First-principles data

At the r2SCAN+SOC level, rock salt PbTe in Fm3̄m (uniaxial strain ε = +0.75% along [110]) shows a strain energy Es of 0.285 meV atom⁻¹ and a σ (uniaxial, tension positive) of 0.341 GPa. At the GGA-PBEsol level, BaSb2Al2O7 in R32 (-1.2% uniaxial strain along [11-20]) shows a strain energy Es of 0.588 meV atom⁻¹ and a σ (uniaxial, tension positive) of -0.896 GPa. According to DFT-LDA, chalcopyrite CdGeP₂ in I4̄2d ((001) in-plane biaxial strain of -1%) has a strain energy Es of 1.559 meV atom⁻¹ and a mean biaxial stress (tension positive) of -1.089 GPa. At the r2SCAN meta-GGA level, ZrLiNaSe₃ in C2/m ((001) in-plane biaxial strain of +0.8%) shows a strain energy Es of 0.854 meV atom⁻¹ and a mean biaxial stress (tension positive) of 0.753 GPa. According to PBEsol+D3(BJ), Ga4B2As3Sb3 in P3m1 (+1.5% biaxial strain in the (0001) plane, other dimensions held) has a strain energy Es of 4.541 meV atom⁻¹ and a mean biaxial stress (tension positive) of 2.254 GPa. According to PET-OMAD-S (machine-learned potential), W₂B in I4/mcm ((110) in-plane biaxial strain of -0.75%) has a strain energy Es of 2.570 meV atom⁻¹ and a mean biaxial stress (tension positive) of -4.505 GPa. According to rSCAN, NaCl-type InTe ((111) in-plane biaxial strain of +2.4%) (remark: doubtful) has a strain energy Es of 6.678 meV atom⁻¹. According to GGA-PBEsol, B1 ZnO (-1.5% axial strain along [111] at fixed cross-section) has a strain energy Es of 2.245 meV atom⁻¹ and a σ (uniaxial, tension positive) of -4.570 GPa. According to DFT-LDA, GeC in P6̄m2 ((0001) in-plane biaxial strain of -2%) has a strain energy Es of 16.95 meV atom⁻¹ and a mean biaxial stress (tension positive) of -11.13 GPa. At the PET-OMat-S (machine-learned potential) level, Ni₂ZrSi₂ in I4/mmm ((110) in-plane biaxial strain of -1.5%) shows a strain energy Es of 5.354 meV atom⁻¹ and a mean biaxial stress (tension positive) of -4.196 GPa. At the PET-MAD-S 1.6 (machine-learned potential) level, Li₃Cs₂At₅ in C2/m ((100) in-plane biaxial strain of +3.6%) shows a strain energy Es of 4.125 meV atom⁻¹ and a mean biaxial stress (tension positive) of 0.331 GPa. According to r2SCAN+rVV10, LaFBr₂ in P6₃/mmc (uniaxial strain ε = +0.75% along [112̄0]) has a strain energy Es of 0.348 meV atom⁻¹ and a σ (uniaxial, tension positive) of 0.554 GPa. According to PET-OMAD-S (machine-learned potential), Zn₂CdS₃ in I4̄m2 (+2.25% (001) biaxial strain, out-of-plane dimension fixed) has a strain energy Es of 9.395 meV atom⁻¹ and a mean biaxial stress (tension positive) of 3.047 GPa. According to DFT-LDA, SnGe3Si6 in R3m (+2.4% biaxial strain in the (0001) plane, other dimensions held) has a strain energy Es of 14.38 meV atom⁻¹ and a mean biaxial stress (tension positive) of 4.172 GPa. According to r2SCAN meta-GGA, Ga3Al2As3P2 in Cm (+1.5% shear strain between [001] and [010]) has a strain energy Es of 0.968 meV atom⁻¹ and a shear stress of 0.949 GPa. According to SevenNet-l3i5 (machine-learned potential), Sn₃Si₂ in Imm2 (uniaxial strain ε = +1% along [010]) has a strain energy Es of 0.508 meV atom⁻¹ and a σ (uniaxial, tension positive) of 0.561 GPa.